Calculated properties

Formula, Space group, Case, Method, Remark, Result
TaInSe4, P2/c, +1% uniaxial strain parallel to [100], HSE06, doubtful, calculated bandgap energy 0.3 eV
Al3Ga2P5, R3m, -, r2SCAN, -, cell volume per atom 20 Å³/atom
Zn2PdLaCa, Imm2, under biaxial strain of -1.2% in the (100) plane, r2SCAN, -, first-shell La bond distance (max.) 3.807 Å; out-of-plane strain normal to (100) 0.750 %
RhTi2, I4/mmm, -3% uniaxial strain parallel to [001], rev-vdW-DF2, -, D(E) averaged from about 0.2 eV below to about 0.2 eV above EF 0.514 states/eV per atom; avg. Fermi velocity vF 3.892 10⁵ m/s; E(ε) − E(0) 7.945 meV/atom; axial stress under uniaxial loading (tensile positive) -5.679 GPa
VHfCSi, Pmn21, -, HSE06, -, calculated bandgap energy 0.0 eV
Rb2MgI2Cl2, I4/mmm, -, r2SCAN, -, conduction-band effective mass 0.38 mₑ
SnC, P42/mnm, -0.5% uniaxial strain parallel to [001], r²SCAN+D3(BJ)-ATM, -, cell volume per atom 17 Å³/atom
TlMgRbF4, I4mm, under biaxial strain of -1.2% in the (001) plane, r2SCAN, -, "lowest optical phonon frequency at Γ (imaginary shown as negative) 54.70 1/cm; orientationally averaged electronic relative permittivity εr,∞ 2.649; zero-frequency electronic refractive index (directional average) 1.628; Δn (ne − no) -0.060"